Calculated properties

rev-vdW-DF2 gives Al(Me-amd) adsorbed on Al/Cu-terminated θ-CuAl2(101) (Me-amd: N,N'-dimethylacetamidinate) a net Bader charge on the adsorbate of -0.09 e, a work function change on adsorption (one adsorbate per 1.41 nm²) of -1.07 eV and a highest harmonic wavenumber of the adsorbate of 3088 cm-1.
PBEsol on r2SCAN geometries gives the recoil ejection of Al from the surface of O-modified Al(110) (2.2 O nm⁻² added to the bare surface) (kick along the outward normal to Al, 6 Al-Al and 2 Al-O bonds to the surface, 1.29 Å below the highest atom, 0.90 nm² cell at 0 K) (remark: the same calculation in r2SCAN missed its lab check on differences between elements' cohesive energies) a frozen-atom removal energy (to take neutral Al far away with every atom frozen) of 5.57 eV.
r²SCAN gives CdS in F-43m (in shear on (111) along [1-10], other stresses relaxed) a strain normal to the plane (at 1.4% shear strain) of 0.0 %, a strain normal to the plane (at 3.5% shear strain) of 0.0 %, a strain normal to the plane (at 7% shear strain) of -0.1 %, a strain normal to the plane (at 10.5% shear strain) of -0.2 %, a strain normal to the plane (at 14% shear strain) of -0.4 % and a strain normal to the plane (at 17.5% shear strain) of -0.7 %.
DD-PBE0 on HSE06 geometries predicts that a complex of Ca replacing Ga and Si replacing Ga in β-Ga<sub>2</sub>O<sub>3</sub> in #12 (charge +1, spin 1/2, on the Ga site with 4 O at a mean 1.84 Å and the Ga site with 6 O at a mean 2.00 Å, about C1 symmetry, nucleus: Ga with 6 O at 1.93 to 2.06 Å, 2.06 Å from the atom with the most spin) (remark: the isotropic part lacks core polarization) has an isotropic ⁶⁹Ga hyperfine coupling a of -45.6 MHz and an axial ⁶⁹Ga hyperfine coupling b (A∥ = a + 2b) of -0.63 MHz.
r²SCAN predicts that an O atom (bonded to 2 In and 1 Ga; 3.45 Å from the defect) at an O vacancy with one H 2.9 Å away (charge -1; as H on metal; the missing O was bonded to 4 Ga; the metals nearest to the vacant site are Ga at 1.4 Å, Ga at 1.5 Å, Ga at 2.4 Å, Ga at 3.5 Å and Ga at 3.8 Å) in In-Ga-O in the amorphous phase (In:Ga at. ratio 1:5) (remark: not checked against measurements; a learned potential made the glass; metals trap two of the electrons, and in HSE06 such forms are almost never as stable as charge +1; without the cell's charged background, about 0.2 eV higher per unit of positive charge; with the core hole its sign may differ) has an initial-state O 1s binding-energy shift (relative to its element's mean in the defect-free film) of -0.03 eV and an initial-state O 1s binding-energy shift (relative to the same atom without the defect) of -0.03 eV.
CCSD(T)//ωB97X-D3(BJ) gives the gas-phase protonolysis SiI<sub>2</sub>(CH<sub>3</sub>)(N(CH<sub>3</sub>)<sub>2</sub>) + HI → SiI<sub>3</sub>N(CH<sub>3</sub>)<sub>2</sub> + CH<sub>4</sub> a reaction enthalpy at 298 K of -64.6 kJ/mol.
ωB97M-V//ωB97X-D3(BJ) gives the gas-phase protolysis MoH2(EtCp)2 + HCl → MoH2(EtCp)Cl + EtCpH (EtCpH: 1-ethylcyclopentadiene) a Eckart tunneling factor at the highest transition state (100 °C) of 1, a Eckart tunneling factor at the highest transition state (200 °C) of 1, a Eckart tunneling factor at the highest transition state (300 °C) of 1 and a Eckart tunneling factor at the highest transition state (400 °C) of 1.
r2SCAN+rVV10 with HSE06 band edges gives Sn replacing S in triclinic ordered GeSe<sub>0.25</sub>S<sub>0.75</sub> in #2 (ordered alloy, site 2i (3 × Ge, avg. 2.43 Å), optimal growth for this defect, Δμ(Sn) = -0.47 eV, Δμ(S) = -0.6 eV vs. pure elements) (remark: not checked against measurements) a formation energy with Fermi level in mid gap of 2.34 eV.
RPBE//r2SCAN+rVV10 gives the reaction O-H* + Ta(OMe)5 → O-Ta(OMe)4* + MeOH (first ligand exchange) on α-cristobalite SiO2(101) with 4.9 single silanols per nm² (1.63 nm² cell) (remark: not checked against measurements) an adsorption energy before reaction (negative if bound) of 0.24 eV, a reaction energy (from the separated reactants to the separated products) of -0.14 eV, a reaction energy (from the separated reactants to the separated products, at the best site found) of -0.08 eV, a reaction energy (from the separated reactants to the adsorbed products, before desorption) of -0.33 eV and a desorption energy of the gaseous product of 0.20 eV.
HISS + one-dimensional multiphonon theory with HSE06 coupling predicts that Co replacing Mg in MgO (total magnetic moment 1 μB for q = +2 and 0 μB for q = +1) (remark: the spin is unsure; other routes probably dominate; such values missed their lab check badly, and real capture can be far faster) has a direct multiphonon capture cross-section at 300 K (hole capture at charge +1) of 2e-23 cm².
HSE06 predicts that a Si dangling bond (backed by three C) with As in place of the Si near the interface of SiO2 on the polar faces of 4H-SiC (0.8 Å into the 4H-SiC from interface 1, the Si face, (0001), of 4H-SiC against SiO2) (remark: one site in one model) has a net spin moment (charge state +1) of 1 μB, a length of the As atom's shortest bond, to C (charge state +1) of 1.925 Å, an intrinsic atomic orbital (IAO) charge of the As atom (charge state +1) of 0.93 e and a largest Hirshfeld spin of one atom, on As (charge state +1) of 0.47 μB.
HSE06 predicts that Ti on Hf's site next to a vacancy of O in HfSiO4 in I41/amd (charge +1, spin 1/2, about Cs symmetry, nucleus: Ti with 7 O at 2.02 to 2.50 Å, part of the defect and with the most spin) (remark: transition-metal guests' couplings missed their lab check; the orbital term is left out, and may be large) has an axial ⁴⁷Ti hyperfine coupling b (A∥ = a + 2b) of 16.9 MHz.